| Compound | Symmetry | System | Functional | Result |
|---|---|---|---|---|
| VS2 | P-3m1 | two-dimensional crystal, number of layers: 1 | r2SCAN | work function Φ 5.55 eV |
| GeSi4C | P3m1 | neutral native C interstitial, 24 atoms/cell | PBE | electronic DOS in a window of about ±0.4 eV centered on the Fermi energy 0.197 states/eV per atom |
| NdTaO4 | P2/c | - | r²SCANh | magnetization M 0.50 μB per atom |
| Mo6PtAl | Pm-3 | neutral Al-on-Pt antisite defect, 32 atoms/cell | PBEsol | average outward displacement of the defect's nearest neighbors -0.007 Å; largest displacement magnitude among host-lattice atoms 0.007 Å |